Calculated properties

Ta4N5 [I4/m], Os_{N}, the lowest of the inequivalent sites
functional: r2SCAN meta-GGA
Bader charge of Os: -0.87 e
magnetic moment of Os: 0 μB
relaxation volume: 8.2 Å³
shortest Os-N distance: 2.45 Å
shortest Os-Ta distance: 2.50 Å

divanadium nitride (V2N) [P-31m], Os_{V}
functional: r2SCAN meta-GGA
Bader charge of Os: -0.37 e
magnetic moment of Os: 0 μB
relaxation volume: 2.0 Å³
shortest Os-N distance: 1.99 Å

Ta2C [P-3m1], interstitial Os
functional: r2SCAN meta-GGA
Bader charge of Os: -2.04 e
magnetic moment of Os: 0 μB
relaxation volume: 23.6 Å³
shortest Os-Ta distance: 2.42 Å
shortest Os-C distance: 2.52 Å

titanium disilicide (TiSi2) [Cmcm], osmium diffusion by exchange with a vacancy, on Ti's site, paired with a vacancy of Ti, axes a < c < b
functional: r2SCAN meta-GGA
Bader charge of Os (at the transition state): -1.90 e
magnetic moment of Os (at the transition state): 0 μB
relaxation volume (at the transition state): 12.8 Å³
shortest Os-Si distance (at the transition state): 2.28 Å
shortest Os-Ti distance (at the transition state): 2.88 Å